Ca3Cu4Si4 (Immm, no. 71), (013) surface by r2SCAN => work function 3.4 eV
BGeTa4 (P4/mcc, no. 124), (102) surface by r2SCAN => work function 4.2 eV
FeSiZr (Pnma, no. 62), (201) surface by r2SCAN => work function 3.9 eV
Si3Ti3V2 (P63/mcm, no. 193), (10-11) surface by r2SCAN => work function 3.7 eV